First-principles data

Q: What does rev-vdW-DF2//r2SCAN+rVV10 give for ZrCp(NMe2)3 adsorbed on α-quartz SiO2(0001) with 9.7 geminal silanols per nm² (undissociated, 0.70 molecules/nm²) (remark: the same calculation in r2SCAN+rVV10 missed its lab check)?
A: The adsorption energy, negative when adsorption is favourable is -0.71 eV.

Task: estimate the rev-vdW-DF2//r2SCAN+rVV10 result for SiH3(NMe2) adsorbed on Si(110), with one H on each top Si atom (coverage 0.80 per nm², intact) (remark: not checked against measurements).
Answer: adsorption energy, negative when adsorption is favourable -0.36 eV

Q: What does rev-vdW-DF2 give for SiF4 adsorbed on the Ni/Si-terminated NiSi(111) surface (remark: this method missed its lab check)?
A: The surface binding energy of the adsorbate, Eb (negative if bound) is -0.22 eV and the E_f [HF(g)/SiH4(g)/H2(g) reference] is -5.37 eV.

Q: What does r2SCAN+rVV10//rev-vdW-DF2 give for MeCpH adsorbed on Ir(211) (MeCpH: 1-methylcyclopentadiene) (remark: the same calculation in rev-vdW-DF2 missed its lab check)?
A: The surface binding energy of the adsorbate, Eb (negative if bound) is -3.85 eV and the formation energy referenced to gas-phase CH4 and H2 is 3.46 eV.

Task: estimate the rev-vdW-DF2 result for SiClI3 adsorbed on Si-terminated C49-TiSi2(021) (axes a < c < b) (remark: this method missed its lab check; some starts fell apart, so it may be short-lived).
Answer: surface binding energy of the adsorbate, Eb (negative if bound) -0.60 eV and formation energy referenced to gas-phase HCl, SiH4, HI and H2 -3.36 eV

Q: What does r2SCAN+rVV10 give for HBr on 1 ML fcc-site H preadsorbed on Co(0001) (undissociated, 1.19 molecules/nm²) (remark: not checked against measurements)?
A: The adsorption energy, negative when adsorption is favourable is -0.19 eV.

Q: What does rev-vdW-DF2//r2SCAN+rVV10 give for SiHMe3 adsorbed on bare MgO(100) (undissociated, 0.71 molecules/nm²) (remark: not checked against measurements)?
A: The adsorption energy, negative when adsorption is favourable is -0.36 eV.

Task: estimate the RPBE-D3//r2SCAN+rVV10 result for TiCl4 adsorbate on a clean GaN(10-10) substrate (undissociated, 1.01 molecules/nm²) (remark: not checked against measurements; partly dissociated, with a bond stretched by over 18%).
Answer: adsorption energy, negative when adsorption is favourable -3.11 eV

Task: estimate the ωB97M-V//r2SCAN+rVV10 result for acetylacetone (enol) adsorbed on Ge(100)-(2×1), with one H on each dimer atom (undissociated, 0.78 molecules/nm²) (remark: not checked against measurements).
Answer: adsorption energy, negative when adsorption is favourable -0.60 eV

Task: estimate the HSE06-D3//r2SCAN+rVV10 result for SiH4 adsorbed on the hydroxylated bixbyite Y2O3 (111) surface (3.1 bridging OH nm⁻²) (undissociated, 0.52 molecules/nm²) (remark: not checked against measurements).
Answer: adsorption energy, negative when adsorption is favourable -1.04 eV

Q: What does r2SCAN+rVV10//rev-vdW-DF2 give for Al(iPr-amd)(CH3)2 adsorbed on Al/Ni-terminated NiAl(110) (iPr-amd: N,N'-diisopropylacetamidinate) (remark: the same calculation in rev-vdW-DF2 missed its lab check)?
A: The surface binding energy of the adsorbate, Eb (negative if bound) is -0.87 eV and the formation energy (reference phases: Al(s), CH4(g), NH3(g), H2(g)) is 6.78 eV.

Q: What does r2SCAN+rVV10 give for VO(OiPr)3 adsorbed on hydroxylated α-Al2O3(0001), with 15.3 bridging OH per nm² (undissociated, 0.73 molecules/nm²) (remark: not checked against measurements)?
A: The adsorption energy, negative when adsorption is favourable is -1.56 eV.